First-principles data

amorphous gallium zinc oxide with an atomic Ga:Zn ratio of 2:1, Ga atom (neighbours O at 1.82, 1.87, 1.88 and 1.88 Å; nearest metal Ga at 2.87 Å; 2.18 Å from the defect) at an O vacancy holding two H (charge +1; as H2; the missing O was bonded to 2 Ga and 2 Zn; nearest metals Ga at 2.2 Å, Ga at 2.3 Å, Zn at 2.3 Å, Zn at 2.4 Å and Zn at 3.4 Å) / DFT (r2SCAN) (remark: not checked against measurements; a learned potential made the glass; this method's Ga and In couplings were 30 to 70% too small in two measured radicals; the isotropic part lacks core polarization; this form is never the stable one in HSE06) / isotropic ⁶⁹Ga hyperfine coupling: 31.4 MHz / principal ⁶⁹Ga hyperfine value (smallest in size): 28.5 MHz / principal ⁶⁹Ga hyperfine value (middle in size): 28.6 MHz / principal ⁶⁹Ga hyperfine value (largest in size): 37.0 MHz
Si–Si bond cleavage by water in the Si cluster model Si(OH)3-SiH2SiH3 in the aqueous phase, associative reaction in pure water with 3 more waters included explicitly / DLPNO-CCSD(T)/CBS//B3LYP-D4 plus ωB97M-V/SMD solvation (remark: this method missed its lab check; in ωB97M-V/SMD it lies below a neighboring minimum, so is no barrier from that side) / Gibbs energy of the first transition state relative to the separated reactants (Si-O forms, 25 °C): 55.0 kJ/mol
a-Si:H supercell of composition H12Si108 (hydrogen atomic fraction 10%), reaction Si-H + H2S → Si-SH + H2 of one molecule with one Si-H bond, at one 1.5 Å bond picked as typical, with the attacked Si bonded to 1 H and 3 Si, and the leaving H to 1 Si, in the product / r²SCAN+rVV10 (remark: a learned potential made the glass) / distance from the attacked Si to the molecule's S: 2.16 Å
α-Al2O3(1-102) (initially bare) after replacement of 8.2 O/nm² with 2 F per O, 1.22 nm² supercell / r²SCAN+rVV10 (remark: a rebuilt layer, which a real surface needn't reach) / mean Bader charge before the modification (lifted surface Al bonded to 3 F of the added atoms): 2.58 e / mean Bader charge after the modification (lifted surface Al bonded to 3 F of the added atoms): 2.61 e